Computed values

formula, space group, system, theory, remark, relative energy vs. P63mc ordering [meV atom⁻¹]
SbSeBr, P3m1, P3m1 order with 12% unlike pairs, PET-OMat-S (machine-learned potential), doubtful: it includes the strain energy of another functional's geometry, 147.9
Ga₂TeS, No. 156, "P3m1 configuration, 17% heteroatomic pairs", PET-OMAD-S+D3(BJ) (machine-learned potential), -, -4.158
Al₂GaSb₃, No. 156, "P3m1 configuration, 33% heteroatomic pairs", DFT (r2SCAN), -, -0.074
VCrGaC, P3m1, P3m1 order with 33% unlike pairs, hybrid DFT (HSE06), doubtful: it includes the strain energy of another functional's geometry, 1.941